Calculated properties

HSE run on (10-10)-oriented Au3Pd3Mg surface in P63/m, 12.8 Å thin film finished: electron work function = 4.69 eV
r²SCAN run on (010)-oriented Mo2TiHfN4 surface in C2/m, 5.8 Å thin film finished: electron work function = 2.99 eV
r²SCAN run on Zn9Hf2Sc, (100) thin film, ~8 Å thick, indexed on the ordered crystal's axes, outermost Zn replaced by Ag finished: electron work function = 4.18 eV
GGA-PBEsol run on (11-20)-oriented CuNi3 surface in R-3m, 4.9 Å thin film finished: electron work function = 4.55 eV
GGA-PBEsol run on (001)-oriented Zn2IrMg2 surface in C2/c, 9.9 Å thin film finished: electron work function = 3.97 eV
r²SCAN run on (11-20)-oriented Nb4C2SiGe surface in P-6m2, 4.8 Å thin film finished: electron work function = 4.08 eV
SOGGA run on (100)-oriented AlCoGe surface in P4/nmm, 5.8 Å thin film finished: electron work function = 4.77 eV
vdW-DF3-opt2 run on La2Co2Ge2N in C2/m, (010) surface, 9.8 Å film finished: electron work function = 3.89 eV
r²SCAN run on Ti3MnPd4 in P4/mmm, (110) surface, 4.4 Å film (remark: doubtful) finished: electron work function = 4.17 eV
rev-vdW-DF2 run on Ti3Ta in Imm2, (100) surface, 4.2 Å film finished: electron work function = 3.58 eV
HSE run on RhLa2, (11-20) thin film, thickness ≈ 8 Å finished: electron work function = 2.91 eV
HISS run on BiNiSe, (001) thin film, around 9 angstroms thick, outermost bismuth swapped out for indium (remark: doubtful: this k-mesh is coarse for a metal) finished: electron work function = 4.39 eV
r²SCAN run on (100)-oriented PdNa2Se2 surface in Cmc21, 5.5 Å thin film finished: electron work function = 4.25 eV
r2SCAN+D3(BJ)-ATM run on (001)-oriented RhCu2Se4 surface in P2/m, 17.1 Å thin film finished: electron work function = 5.16 eV
HSE run on (110)-oriented GaAuCa2 surface in P4/mmm, 7.6 Å thin film (remark: doubtful) finished: electron work function = 3.25 eV
r²SCAN run on (100)-oriented Zn2Ni5As surface in I4/mmm, 7.2 Å thin film finished: electron work function = 4.69 eV
GGA-PBEsol run on NiCu2Al2, (0001) film, about 10 Å thick (on the ordered crystal's own axes), with Mg for the outermost Al finished: electron work function = 4.16 eV
GGA-PBEsol run on CuSr, (11-20) thin film, around 8 angstroms thick, outermost copper swapped out for lithium finished: electron work function = 2.97 eV
GGA-PBEsol run on Pt3RhNb, (001) thin film, t_film ≈ 8 Å, surface ∥ parent {110}_tet, V replacing the outermost Nb finished: electron work function = 5.19 eV
BEEF-vdW run on (110)-oriented Cu5Pd4 surface in I4/mmm, 11.3 Å thin film finished: electron work function = 4.98 eV
r²SCAN run on AuAg3In8 in Pm-3m, (111) surface, 11.4 Å film (remark: doubtful) finished: electron work function = 4.12 eV
HISS run on (101)-oriented Cu2PdY3 surface in P4/mmm, 9.8 Å thin film finished: electron work function = 3.46 eV
DFT-LDA run on (0001)-oriented AgPt8 surface in P-31m, 13.6 Å thin film finished: electron work function = 6.07 eV
r²SCAN run on (10-10)-oriented In3AuNi2Y3 surface in P-62m, 6.5 Å thin film finished: electron work function = 3.33 eV
HSE run on (100)-oriented InIr surface in C2/m, 12.0 Å thin film (remark: doubtful: the cells may differ in a second way, such as a distortion that only some of them made, so their differences needn't come from the stated change) finished: electron work function = 4.08 eV
r²SCAN run on (101)-oriented Al4PtGe surface in P4/mmm, 3.4 Å thin film finished: electron work function = 4.12 eV
GGA-PBEsol run on (010)-oriented GaInB2As4 surface in P1, 5.5 Å thin film finished: electron work function = 5.13 eV
r2SCAN+D3(BJ) run on (101)-oriented YB2C2 surface in I4/mcm, 10.6 Å thin film finished: electron work function = 3.09 eV
vdW-DF run on (10-10)-oriented IrLa2 surface in P-3m1, 14.6 Å thin film finished: electron work function = 1.86 eV
GGA-PBEsol run on Au4CuGa, (010) film, about 11 Å thick ({001} on the underlying tetragonal axes), with Ag for the outermost Au (remark: doubtful) finished: electron work function = 4.39 eV
GGA-PBEsol run on Ni2InSn2, (100) film, about 9 Å thick ({100} on the underlying tetragonal axes) finished: electron work function = 4.44 eV
GGA-PBEsol run on (110)-oriented ZnNiCoZr surface in F-43m, 8.5 Å thin film finished: electron work function = 4.08 eV